Calculations on hexagonal MoP [P-6m2] (+2% (10-10) biaxial strain) with SevenNet-l3i5 (machine-learned potential) yield an energy relative to the unstrained cell of 11.77 meV/atom and a mean in-plane stress, positive in tension of 6.369 GPa.
Calculations on SrPbF4 [P4/nmm] with rev-vdW-DF2 yield a volume of 16.5 Å³/atom.
With GGA-PBE, we obtain for marcasite FeTe2 [Pnnm] (-2% uniaxial strain along [010]) an energy relative to the unstrained cell of 5.877 meV/atom and a uniaxial stress, positive in tension of -4.471 GPa.
Calculations on IrCo3Si4 [R3] with r²SCANh yield a computed band gap of 0.00 eV.